r2SCAN+rVV10 with HSE06 band edges gives an interstitial W atom in cubic ordered In0.75Al0.25As (P-43m, cubic) (an ordered alloy) (remark: a lower state may be missing; spin-orbit coupling matters here, and is left out; less sure for a partly filled d or f shell) a (2+/3+) charge transition level above the VBM of 0.42 eV, a (2+/3+) charge transition level below the CBM of 0.62 eV, a (+/2+) charge transition level above the VBM of 0.66 eV, a (+/2+) charge transition level below the CBM of 0.38 eV, a (0/+) charge transition level above the VBM of 1.02 eV and a (0/+) charge transition level below the CBM of 0.02 eV.

PBEsol (partly with r2SCAN force constants) + T-matrix gives V_N in wurtzite InN (P63mc, hexagonal) (charge +3) (remark: not checked against measurements; the defect's scattering is probably a little low; a weak resonance can come from the cell's size; the host's gap nearly or wholly closes in this functional; a lower structure may have been missed; this charge state may not be the stable one) a resonant frequency of phonon–defect scattering of 1.7 THz.

RPBE//rev-vdW-DF2 predicts that the reaction CHCHCHCCH* → CHCHCCH* + CH* on Ni/Si-terminated NiSi(010) (axes b < a < c) (remark: not checked against measurements) has a ΔE_r (each adsorbed species calculated separately) of -0.22 eV.

r2SCAN + harmonic transition-state theory gives a Si dangling bond with two C back-bonds and one N back-bond near the nitridated SiO2/4H-SiC(11-20) interface (0.6 Å into the 4H-SiC from interface 2, total charge -1, reaction: Si-H → H in one of that atom's back bonds) (remark: one path at one site in one model; the bonds that change differ from those named; only H's modes are counted; no tunnelling; the same calculation in HSE06 missed its lab check) a deuterium kinetic isotope effect (k_H/k_D) for the backward reaction at 125 °C of 2.3 and a deuterium kinetic isotope effect (k_H/k_D) for the backward reaction at 400 °C of 1.7.

HSE06 on r2SCAN geometries predicts that an O atom (bonded to 2 In, 1 Ga and 1 Zn; 3.98 Å from the defect) at interstitial H (charge +1; as a hydroxyl; nearest metals Zn at 2.4 Å, Zn at 2.5 Å, In at 2.7 Å, Ga at 2.7 Å and Zn at 2.8 Å) in non-crystalline InGaZnO4 formed by cooling at 3 kelvin per picosecond (remark: such values missed their lab check; a learned potential made the glass; includes a lasting rearrangement of the glass) has a NQCC C_Q for ¹⁷O of -2.82 MHz.

r2SCAN ΔSCF gives a Ti atom (bonded to 2 O at 1.81 to 2.21 Å and 4 N at 2.06 to 2.22 Å; 2.2 Å from the defect's centre; in the electrode's outer plane) at an N vacancy (in the electrode's outer plane) in a stack of metal-insulator-metal stack of monoclinic (010) ZrO2 with (001) TiN electrodes and an additional oxygen dose of 5.5 × 10¹⁴ atoms/cm² (remark: atoms' shifts narrowly missed their lab check; one small model of the interface; includes a wider rearrangement of the stack; atoms move off their sites) a Fermi-level-referenced Ti 2p3/2 binding energy (calibrated with one measured line) of 455.93 eV and a Ti 2p BE shift vs. the mean BE inside the defect-free electrode of 0.89 eV.

r2SCAN + transition-state theory gives O-vacancy defect in a-In-Ga-Zn-O of metal composition In:Ga:Zn = 2:1:3 (atomic) (mean over sites) (remark: a learned potential made the glass; not checked against measurements) a log10(k/s⁻¹) for the lowest-barrier vacancy jump at 100 °C, q = +2 of 6.1, a log10(k/s⁻¹) for the lowest-barrier vacancy jump at 250 °C, q = +2 of 8.1 and a log10(k/s⁻¹) for the lowest-barrier vacancy jump at 400 °C, q = +2 of 9.2.

r2SCAN-D4//ωB97X-D3(BJ) predicts that gaseous YCl3(C2H4) (name: trichloro(ethylene)yttrium) (remark: not checked against measurements; DFT may falsely share the charge between the ion's pieces) has an adiabatic ionization energy (cation is a weakly bound complex of fragments) of 9.70 eV.

optB88-vdW//rev-vdW-DF2 predicts that H adatom on Pt(111) (remark: the same calculation in rev-vdW-DF2 missed its lab check) has an E_form (ref. H2(g)) of -0.38 eV.

r2SCAN+rVV10 predicts that the polar Pca2₁ phase of Hf0.5Zr0.5O2 with 6.25 cat.% Cd and compensating vacancies on 3.12% of O sites (stress-free, one quasi-random Hf15Zr15Cd2O62 cell) has a mean Bader charge on Cd atoms of 1.32 e, a mean Bader charge on Hf atoms of 2.72 e, a mean Bader charge on Zr atoms of 2.69 e and a mean Bader charge on O atoms of -1.35 e.

ωB97M-V//ωB97X-D3(BJ) predicts that the gas-phase dissociative electron attachment e⁻ + Ru(Me-amd)(CO)2 → Ru(CO)2 + Me-amd⁻ (Me-amd: N,N'-dimethylacetamidinato) (remark: not checked against measurements) has a reaction threshold energy from thermochemistry at 0 K of 2.32 eV.

HSE06 + Boltzmann transport with a constant mean free path gives tetragonal ZrIn2 (I41/amd, tetragonal) (r2SCAN structure) (remark: the same calculation in r2SCAN missed its lab check; a component's sign depends on the scattering that is assumed) an ordinary Hall effect (OHE) coefficient in a weak a-axis magnetic field at 295 K (negative for electrons) of 2.90 ×10⁻¹⁰ m³/C, a low-field ordinary R_H (295 K, H ∥ c) of 1.52 ×10⁻¹⁰ m³/C and a direction-averaged ordinary low-field Hall coefficient R_H at 295 K (negative for electrons) of 2.44 ×10⁻¹⁰ m³/C.

r2SCAN+rVV10 gives a t-HfO2 (100) slab in vacuum (P42/nmc, 5 cation layers) (indexed on a 3.6 × 3.6 × 5.2 Å cell, bare) (remark: not checked against measurements) a mean cation–anion bond length in cation layer 1 (numbered from the surface, average of the two faces) of 2.112 Å, a mean cation–anion bond length in cation layer 2 (numbered from the surface, average of the two faces) of 2.164 Å and a mean cation–anion bond length in cation layer 3 (numbered from the surface, average of the two faces) of 2.121 Å.

rev-vdW-DF2 gives subsurface N interstitial in Ir(111) (the most weakly bound atom of an adsorbed layer of 10.3 N atoms/nm² (6 per cell), with the others left on the surface, most stable site up to 2.15 Å deep) a Δz of N from the topmost clean-surface atoms (positive outward) of -1.24 Å, a shortest N–Ir distance of 1.94 Å, a minimum separation between this N and the remaining N adatoms of 3.27 Å and a net Bader charge of N of -0.78 e.

PBEsol + Boltzmann transport with a constant relaxation time gives MoAl12 (Im-3) (r2SCAN structure) (remark: the same calculation in r2SCAN missed its lab check on Hall coefficients for a constant mean free path) a weak-field ordinary Hall coefficient at 295 K of -5.77 ×10⁻¹⁰ m³/C.

ωB97M-V//ωB97X-D3(BJ) gives the gas-phase reaction C2F5COF⁻ → C2F5⁻ + FCO (parent molecule: pentafluoropropionyl fluoride) (remark: not checked against measurements) a ΔE of dissociation at 0 K of 2.46 eV.